Computed values

crystal, space group, functional, remark, static dielectric constant
K₂LiSb (potassium lithium antimonide), "R3m, No. 160", DFT (PBEsol), doubtful, 11.9